Simulation summary

crystal  symmetry  case  method  remark  result
TaNbAl2  P4/mmm  Mo substituting for Ta, 1 in 8  PBEsol  -  electronic DOS in a window of about ±0.4 eV centered on the Fermi energy 0.512 states/eV per atom
SrLaAgSe3  P21/m  (100) facet, 15.3-Å-thick slab  HISS+SOC  doubtful: it includes the strain energy of another functional's geometry  specific surface energy 0.72 J m⁻²